Relaxed structures from a DFT study of the reaction CH3* → CH3(g) (desorption of a radical) at a surface In atom at the trench's edge on otherwise clean InAs(001)-β2(2×4)

They can include metastable forms and reference structures, such as a clean host or a free molecule. Learned potentials proposed many of the starting structures, and made any amorphous part.

A slab (As56CH27In44, net moment 1 μB), relaxed in r2SCAN+rVV10 with the first 56 atoms held:
128
Lattice="17.2042 0 0 0 17.2042 0 0 0 22.5" pbc="T T F"
H 0.987 0 6
H 3.314 0 6
H 7.615 0 6
H 9.589 0 6
H 11.916 0 6
H 16.217 0 6
H 3.314 4.301 6
H 5.288 4.301 6
H 7.615 4.301 6
H 11.916 4.301 6
H 13.89 4.301 6
H 16.217 4.301 6
H 0.987 8.602 6
H 3.314 8.602 6
H 7.615 8.602 6
H 9.589 8.602 6
H 11.916 8.602 6
H 16.217 8.602 6
H 3.314 12.903 6
H 5.288 12.903 6
H 7.615 12.903 6
H 11.916 12.903 6
H 13.89 12.903 6
H 16.217 12.903 6
As 2.15 0 6.994
As 6.452 0 6.994
As 10.753 0 6.994
As 15.054 0 6.994
As 2.15 4.301 6.994
As 6.452 4.301 6.994
As 10.753 4.301 6.994
As 15.054 4.301 6.994
As 2.15 8.602 6.994
As 6.452 8.602 6.994
As 10.753 8.602 6.994
As 15.054 8.602 6.994
As 2.15 12.903 6.994
As 6.452 12.903 6.994
As 10.753 12.903 6.994
As 15.054 12.903 6.994
In 2.15 2.15 8.514
In 6.452 2.15 8.514
In 10.753 2.15 8.514
In 15.054 2.15 8.514
In 2.15 6.452 8.514
In 6.452 6.452 8.514
In 10.753 6.452 8.514
In 15.054 6.452 8.514
In 2.15 10.753 8.514
In 6.452 10.753 8.514
In 10.753 10.753 8.514
In 15.054 10.753 8.514
In 2.15 15.054 8.514
In 6.452 15.054 8.514
In 10.753 15.054 8.514
In 15.054 15.054 8.514
As 12.897 2.11 9.967
As 4.323 2.174 10.025
As 0.049 2.252 9.963
As 8.62 2.274 10.026
As 8.619 6.342 10.018
As 4.324 6.42 10.028
As 12.898 10.721 9.962
As 4.324 10.79 10.026
As 8.622 10.832 10.032
As 0.049 10.856 9.964
As 4.326 15.029 10.029
As 8.62 14.95 10.024
As 12.972 6.439 10.142
As 17.192 6.413 10.127
As 17.193 15.02 10.129
As 12.972 15.051 10.133
In 8.7 0.012 11.348
In 8.731 8.57 11.38
In 4.38 0.002 11.469
In 16.972 0.127 11.475
In 4.372 8.605 11.451
In 16.953 8.724 11.463
In 13.33 0.078 11.555
In 13.108 4.163 11.627
In 4.416 4.293 11.628
In 13.293 8.69 11.558
In 13.178 12.79 11.587
In 4.431 12.91 11.637
In 17.109 4.227 11.694
In 8.704 4.325 11.725
In 17.129 12.833 11.694
In 8.683 12.893 11.696
As 2.091 0.013 12.844
As 6.57 0.004 12.846
As 2.079 8.619 12.825
As 6.566 8.627 12.833
As 10.952 8.554 12.813
As 10.947 17.194 12.788
As 2.234 4.291 13.201
As 10.871 4.312 13.228
As 2.247 12.913 13.204
As 10.897 12.918 13.206
As 15.171 0.915 13.265
As 15.106 3.418 13.254
As 6.528 4.274 13.306
As 15.162 9.513 13.256
As 15.119 12.015 13.253
As 6.54 12.915 13.324
In 2.898 1.989 14.341
In 10.24 1.99 14.298
In 2.84 6.617 14.303
In 2.875 10.598 14.32
In 10.279 10.593 14.277
In 2.896 15.227 14.323
In 10.193 15.224 14.31
In 10.999 6.621 14.637
In 6.403 6.658 14.567
In 6.511 10.527 14.645
In 6.563 1.896 14.668
In 6.556 15.308 14.657
H 13.657 6.47 15.145
C 12.812 6.593 15.823
As 8.691 7.455 15.75
As 8.677 1.249 16.233
As 4.413 7.36 16.228
As 4.438 9.843 16.24
As 8.661 9.842 16.172
As 4.461 15.961 16.246
As 8.654 15.97 16.249
As 4.467 1.241 16.256
H 12.92 7.529 16.37
H 12.788 5.758 16.522

A slab (As56CH27In44, net moment 1 μB), relaxed in r2SCAN+rVV10 with the first 56 atoms held:
128
Lattice="17.2042 0 0 0 17.2042 0 0 0 22.5" pbc="T T F"
H 0.987 0 6
H 3.314 0 6
H 7.615 0 6
H 9.589 0 6
H 11.916 0 6
H 16.217 0 6
H 3.314 4.301 6
H 5.288 4.301 6
H 7.615 4.301 6
H 11.916 4.301 6
H 13.89 4.301 6
H 16.217 4.301 6
H 0.987 8.602 6
H 3.314 8.602 6
H 7.615 8.602 6
H 9.589 8.602 6
H 11.916 8.602 6
H 16.217 8.602 6
H 3.314 12.903 6
H 5.288 12.903 6
H 7.615 12.903 6
H 11.916 12.903 6
H 13.89 12.903 6
H 16.217 12.903 6
As 2.15 0 6.994
As 6.452 0 6.994
As 10.753 0 6.994
As 15.054 0 6.994
As 2.15 4.301 6.994
As 6.452 4.301 6.994
As 10.753 4.301 6.994
As 15.054 4.301 6.994
As 2.15 8.602 6.994
As 6.452 8.602 6.994
As 10.753 8.602 6.994
As 15.054 8.602 6.994
As 2.15 12.903 6.994
As 6.452 12.903 6.994
As 10.753 12.903 6.994
As 15.054 12.903 6.994
In 2.15 2.15 8.514
In 6.452 2.15 8.514
In 10.753 2.15 8.514
In 15.054 2.15 8.514
In 2.15 6.452 8.514
In 6.452 6.452 8.514
In 10.753 6.452 8.514
In 15.054 6.452 8.514
In 2.15 10.753 8.514
In 6.452 10.753 8.514
In 10.753 10.753 8.514
In 15.054 10.753 8.514
In 2.15 15.054 8.514
In 6.452 15.054 8.514
In 10.753 15.054 8.514
In 15.054 15.054 8.514
As 12.897 2.111 9.966
As 4.323 2.174 10.024
As 0.049 2.253 9.963
As 8.62 2.274 10.026
As 8.618 6.342 10.018
As 4.324 6.421 10.028
As 12.898 10.721 9.962
As 4.324 10.789 10.024
As 8.622 10.829 10.032
As 0.049 10.856 9.963
As 8.62 14.949 10.025
As 4.326 15.029 10.029
As 12.972 6.439 10.141
As 17.192 6.413 10.127
As 17.193 15.019 10.129
As 12.972 15.05 10.133
In 8.7 0.011 11.347
In 8.731 8.569 11.382
In 4.38 0.001 11.468
In 16.973 0.127 11.474
In 4.374 8.605 11.452
In 16.953 8.724 11.463
In 13.33 0.077 11.553
In 13.106 4.163 11.628
In 4.418 4.293 11.627
In 13.291 8.69 11.559
In 13.176 12.789 11.588
In 4.432 12.909 11.635
In 17.11 4.228 11.695
In 8.704 4.325 11.726
In 17.13 12.833 11.694
In 8.683 12.89 11.696
As 2.091 0.012 12.844
As 6.571 0.003 12.845
As 2.08 8.617 12.825
As 6.566 8.627 12.836
As 10.951 8.553 12.814
As 10.948 17.193 12.788
As 2.236 4.291 13.199
As 10.87 4.314 13.23
As 2.248 12.911 13.203
As 10.896 12.913 13.207
As 15.171 0.915 13.264
As 15.106 3.417 13.252
As 6.528 4.275 13.307
As 15.162 9.515 13.254
As 15.119 12.016 13.252
As 6.54 12.912 13.323
In 2.899 1.989 14.339
In 10.24 1.991 14.296
In 2.845 6.616 14.303
In 2.875 10.596 14.32
In 10.277 10.587 14.282
In 2.897 15.225 14.321
In 10.194 15.221 14.307
In 10.989 6.623 14.643
In 6.407 6.66 14.57
In 6.515 10.527 14.648
In 6.563 1.895 14.666
In 6.557 15.306 14.654
H 13.658 6.552 15.126
C 12.812 6.596 15.814
As 8.688 7.448 15.773
As 8.677 1.246 16.231
As 4.414 7.365 16.228
As 4.439 9.847 16.242
As 8.66 9.836 16.176
As 4.462 15.957 16.244
As 8.655 15.968 16.246
As 4.467 1.236 16.253
H 12.885 7.501 16.416
H 12.829 5.721 16.461
